First-principles data

compound; space group; functional; result
orthorhombic Ag₂SiO₃; P2₁2₁2₁, orthorhombic; r2SCAN meta-GGA; "electrons per atom (filled shells, Ag 4d) 9.8; band centre from the valence band top (filled shells, Ag 4d) -2.39 eV; electrons per atom (filled shells, Si 3p) 0.9; band centre from the valence band top (filled shells, Si 3p) -5.83 eV; electrons per atom (filled shells, O 2p) 5.2; band centre from the valence band top (filled shells, O 2p) -4.17 eV"
orthorhombic CsAc₂F₇; Cmmm, orthorhombic; r2SCAN meta-GGA; "electrons per atom (filled shells, Cs 5p) 5.9; band centre from the valence band top (filled shells, Cs 5p) -4.79 eV; electrons per atom (filled shells, Ac 6d) 0.8; band centre from the valence band top (filled shells, Ac 6d) -1.70 eV; electrons per atom (filled shells, Ac 5f) 0.4; band centre from the valence band top (filled shells, Ac 5f) -1.18 eV"
cubic Fr₂BiInI₆; Fm3̄m, cubic; r2SCAN+rVV10; "electrons per atom (filled shells, Bi 6s) 2.0; band centre from the valence band top (filled shells, Bi 6s) -11.88 eV; electrons per atom (filled shells, Bi 6p) 2.4; electrons per atom (filled shells, In 5s) 1.7; band centre from the valence band top (filled shells, In 5s) -4.25 eV; electrons per atom (filled shells, In 5p) 1.3"
KTlPbSe2; C2/m; r2SCAN+rVV10; "electrons per atom (filled shells, K 3p) 6.0; band centre from the valence band top (filled shells, K 3p) -14.31 eV; electrons per atom (filled shells, Tl 6s) 1.8; band centre from the valence band top (filled shells, Tl 6s) -5.24 eV; electrons per atom (filled shells, Tl 6p) 1.1; electrons per atom (filled shells, Pb 6s) 1.9"
tetragonal ThSc₄Mg₃; P4/mmm, tetragonal; r2SCAN meta-GGA; "electrons per atom (filled shells, Th 6d) 3.5; band centre from the Fermi level (filled shells, Th 6d) -1.33 eV; electrons per atom (filled shells, Th 5f) 0.4; band centre from the Fermi level (filled shells, Th 5f) -0.63 eV; electrons per atom (filled shells, Sc 3d) 2.0; band centre from the Fermi level (filled shells, Sc 3d) -0.93 eV"
tetragonal Ti₂IrPdCu₂In₂; P4̄m2, tetragonal; r2SCAN meta-GGA; "electrons per atom (filled shells, Cu 3d) 9.7; band centre from the Fermi level (filled shells, Cu 3d) -3.28 eV; electrons per atom (filled shells, In 5s) 1.2; band centre from the Fermi level (filled shells, In 5s) -6.78 eV; electrons per atom (filled shells, In 5p) 2.7; band centre from the Fermi level (filled shells, In 5p) -3.42 eV"
monoclinic C₆H₁₈O₆OsP₃S₆; C2/c, monoclinic; r2SCAN+rVV10; "electrons per atom (filled shells, P 3p) 1.3; band centre from the valence band top (filled shells, P 3p) -6.77 eV; electrons per atom (filled shells, O 2p) 4.3; band centre from the valence band top (filled shells, O 2p) -6.05 eV; electrons per atom (filled shells, S 3p) 4.5; band centre from the valence band top (filled shells, S 3p) -3.45 eV"
tetragonal CaNi₂Sb₂; I4/mmm, tetragonal; r2SCAN meta-GGA; "electrons per atom (filled shells, Ni 3d) 9.0; band centre from the Fermi level (filled shells, Ni 3d) -1.87 eV; electrons per atom (filled shells, Sb 5s) 1.7; band centre from the Fermi level (filled shells, Sb 5s) -10.28 eV; electrons per atom (filled shells, Sb 5p) 3.9; band centre from the Fermi level (filled shells, Sb 5p) -3.87 eV"
La2Zr2O7; Fd-3m; r2SCAN meta-GGA; "electrons per atom (filled shells, O 2p) 4.9; band centre from the valence band top (filled shells, O 2p) -1.63 eV"
PtCuAgAu; P4mm; r2SCAN meta-GGA; "electrons per atom (filled shells, Au 5d) 9.8; band centre from the Fermi level (filled shells, Au 5d) -4.52 eV"
orthorhombic K₅RhO₄; Pmmn, orthorhombic; r2SCAN meta-GGA; "electrons per atom (filled shells, K 3p) 5.9; band centre from the valence band top (filled shells, K 3p) -14.37 eV; electrons per atom (filled shells, Rh 4d) 7.3; band centre from the valence band top (filled shells, Rh 4d) -3.06 eV; electrons per atom (filled shells, O 2p) 5.1; band centre from the valence band top (filled shells, O 2p) -2.44 eV"
triclinic KNaS₂O₇; P1̄, triclinic; r2SCAN meta-GGA; "electrons per atom (filled shells, K 3p) 6.0; band centre from the valence band top (filled shells, K 3p) -10.56 eV; electrons per atom (filled shells, S 3p) 1.3; band centre from the valence band top (filled shells, S 3p) -6.10 eV; electrons per atom (filled shells, O 2p) 4.9; band centre from the valence band top (filled shells, O 2p) -2.69 eV"
NbNiCu; P6/mmm; r2SCAN meta-GGA; "electrons per atom (filled shells, Nb 4d) 4.5; band centre from the Fermi level (filled shells, Nb 4d) -2.39 eV; electrons per atom (filled shells, Ni 3d) 8.8; band centre from the Fermi level (filled shells, Ni 3d) -1.67 eV; electrons per atom (filled shells, Cu 3d) 9.7; band centre from the Fermi level (filled shells, Cu 3d) -3.26 eV"
tetragonal Cs₄FeSe₄; P4₂/nmc, tetragonal; r2SCAN+rVV10; "electrons per atom (filled shells, Cs 5p) 6.0; band centre from the valence band top (filled shells, Cs 5p) -8.42 eV; electrons per atom (filled shells, Fe 3d) 6.4; band centre from the valence band top (filled shells, Fe 3d) -3.60 eV; electrons per atom (filled shells, Se 4p) 5.0; band centre from the valence band top (filled shells, Se 4p) -1.42 eV"
tetragonal LaRh₂GeSi; I4mm, tetragonal; r2SCAN meta-GGA; "electrons per atom (filled shells, La 5d) 2.1; band centre from the Fermi level (filled shells, La 5d) -2.90 eV; electrons per atom (filled shells, La 4f) 0.2; band centre from the Fermi level (filled shells, La 4f) -2.24 eV; electrons per atom (filled shells, Rh 4d) 8.3; band centre from the Fermi level (filled shells, Rh 4d) -3.27 eV"
hexagonal LaAgSn; P6̄m2, hexagonal; r2SCAN meta-GGA; "electrons per atom (filled shells, La 5d) 2.2; band centre from the Fermi level (filled shells, La 5d) -2.14 eV; electrons per atom (filled shells, La 4f) 0.1; band centre from the Fermi level (filled shells, La 4f) -1.63 eV; electrons per atom (filled shells, Ag 4d) 9.7; band centre from the Fermi level (filled shells, Ag 4d) -5.31 eV"
tetragonal Zn₂AuInS₄; I4̄2m, tetragonal; r2SCAN meta-GGA; "electrons per atom (filled shells, Zn 3d) 10; band centre from the valence band top (filled shells, Zn 3d) -6.80 eV; electrons per atom (filled shells, Au 5d) 9.7; band centre from the valence band top (filled shells, Au 5d) -2.70 eV; electrons per atom (filled shells, In 5s) 0.9; band centre from the valence band top (filled shells, In 5s) -7.15 eV"
Ba2ScPaO6; Fm-3m; r2SCAN meta-GGA; "electrons per atom (filled shells, Ba 5p) 5.9; band centre from the valence band top (filled shells, Ba 5p) -11.09 eV; electrons per atom (filled shells, Sc 3d) 1.2; band centre from the valence band top (filled shells, Sc 3d) -2.28 eV; electrons per atom (filled shells, Pa 6d) 1.8; band centre from the valence band top (filled shells, Pa 6d) -2.74 eV"
kesterite Cu₂BeSnSe₄; -; r2SCAN meta-GGA; "electrons per atom (filled shells, Cu 3d) 9.8; band centre from the valence band top (filled shells, Cu 3d) -1.82 eV; electrons per atom (filled shells, Sn 5s) 1.3; band centre from the valence band top (filled shells, Sn 5s) -8.38 eV; electrons per atom (filled shells, Sn 5p) 2.0; electrons per atom (filled shells, Se 4p) 4.6"
tetragonal Ca₂MnPd₄Ge₃; P4̄m2, tetragonal; r2SCAN meta-GGA; "electrons per atom (filled shells, Ge 4p) 3.2; band centre from the Fermi level (filled shells, Ge 4p) -3.18 eV"
tetragonal ScMg₄Pt₅; P4/mmm, tetragonal; r2SCAN meta-GGA; "electrons per atom (filled shells, Sc 3d) 1.9; band centre from the Fermi level (filled shells, Sc 3d) -3.22 eV; electrons per atom (filled shells, Pt 5d) 9.3; band centre from the Fermi level (filled shells, Pt 5d) -3.44 eV"
monoclinic Ba₄AcIr₃O₁₂; C2/m, monoclinic; r2SCAN meta-GGA; "electrons per atom (filled shells, Ir 5d) 6.5; band centre from the valence band top (filled shells, Ir 5d) -4.09 eV; electrons per atom (filled shells, O 2p) 4.9; band centre from the valence band top (filled shells, O 2p) -3.64 eV"
CrSnF4; C2/c; r2SCAN+U; "electrons per atom (filled shells, Cr 3d) 4.3; band centre from the valence band top (filled shells, Cr 3d) -1.50 eV; electrons per atom (filled shells, Sn 5s) 1.9; band centre from the valence band top (filled shells, Sn 5s) -5.09 eV; electrons per atom (filled shells, Sn 5p) 0.7; band centre from the valence band top (filled shells, Sn 5p) -6.56 eV"
orthorhombic BaPd₂Zn; Pmmn, orthorhombic; r2SCAN meta-GGA; "electrons per atom (filled shells, Ba 5p) 6.0; band centre from the Fermi level (filled shells, Ba 5p) -13.76 eV; electrons per atom (filled shells, Pd 4d) 9.6; band centre from the Fermi level (filled shells, Pd 4d) -2.72 eV; electrons per atom (filled shells, Zn 3d) 10; band centre from the Fermi level (filled shells, Zn 3d) -7.12 eV"
tetragonal LiPbBiF₈; I4̄, tetragonal; r2SCAN meta-GGA; "electrons per atom (filled shells, Pb 6s) 0.8; band centre from the valence band top (filled shells, Pb 6s) -6.84 eV; electrons per atom (filled shells, Pb 6p) 0.7; band centre from the valence band top (filled shells, Pb 6p) -3.95 eV; electrons per atom (filled shells, Bi 6s) 1.9; band centre from the valence band top (filled shells, Bi 6s) -6.73 eV"
cubic CrRh₃Se₄; P4̄3m, cubic; r2SCAN meta-GGA; "electrons per atom (filled shells, Cr 3d) 5.2; band centre from the Fermi level (filled shells, Cr 3d) -2.28 eV; electrons per atom (filled shells, Rh 4d) 8.2; band centre from the Fermi level (filled shells, Rh 4d) -2.76 eV; electrons per atom (filled shells, Se 4p) 4.2; band centre from the Fermi level (filled shells, Se 4p) -4.67 eV"
tetragonal V₄FeRu₅; P4/mmm, tetragonal; r2SCAN meta-GGA; "electrons per atom (filled shells, V 3d) 3.8; band centre from the Fermi level (filled shells, V 3d) -2.79 eV; electrons per atom (filled shells, Fe 3d) 6.4; band centre from the Fermi level (filled shells, Fe 3d) -3.77 eV; electrons per atom (filled shells, Ru 4d) 7.3; band centre from the Fermi level (filled shells, Ru 4d) -3.44 eV"
tetragonal Y₂CuO₄; I4/mmm, tetragonal; r2SCAN+U; "electrons per atom (filled shells, Y 4d) 1.2; band centre from the valence band top (filled shells, Y 4d) -2.70 eV; electrons per atom (filled shells, Cu 3d) 9.2; band centre from the valence band top (filled shells, Cu 3d) -3.93 eV; electrons per atom (filled shells, O 2p) 5.0; band centre from the valence band top (filled shells, O 2p) -2.23 eV"
monoclinic Rb₂Cr₂TiSe₆; C2/m, monoclinic; r2SCAN+rVV10; "electrons per atom (filled shells, Rb 4p) 6.0; band centre from the valence band top (filled shells, Rb 4p) -11.68 eV; electrons per atom (filled shells, Cr 3d) 4.7; band centre from the valence band top (filled shells, Cr 3d) -2.22 eV; electrons per atom (filled shells, Ti 3d) 2.5; band centre from the valence band top (filled shells, Ti 3d) -2.92 eV"
CoIr4Ga3; I4/mmm; r2SCAN meta-GGA; "electrons per atom (filled shells, Ga 4p) 2.2; band centre from the Fermi level (filled shells, Ga 4p) -5.12 eV"
hexagonal Y₃CuAl₃Sn₂; P6̄2m, hexagonal; r2SCAN meta-GGA; "electrons per atom (filled shells, Sn 5s) 1.2; band centre from the Fermi level (filled shells, Sn 5s) -7.98 eV; electrons per atom (filled shells, Sn 5p) 3.0; band centre from the Fermi level (filled shells, Sn 5p) -2.76 eV"
orthorhombic Sb₂O₅; Cmmm, orthorhombic; r2SCAN meta-GGA; "electrons per atom (filled shells, Sb 5s) 0.6; band centre from the valence band top (filled shells, Sb 5s) -9.20 eV; electrons per atom (filled shells, Sb 5p) 1.1; band centre from the valence band top (filled shells, Sb 5p) -5.53 eV; electrons per atom (filled shells, O 2p) 5.1; band centre from the valence band top (filled shells, O 2p) -2.83 eV"